Crystal & Space group & Method & DOS at the Fermi level (SOC included) [per eV per atom] \\
\hline
GeTeSe & No. 12 & r²SCAN+rVV10 & 0.47 \\